DFT results

gaseous Ge(NH2)(dmamp)⁻ (doublet, rearranged, anion of: amido(1-dimethylamino-2-methyl-2-propoxo)germanium) was studied in ωB97X-D3(BJ) (remark: the ion is at best metastable), where its charge on the Ge atom from Hirshfeld population analysis (HPA) equals -0.20 e and its Hirshfeld ρs(Ge) equals 0.79.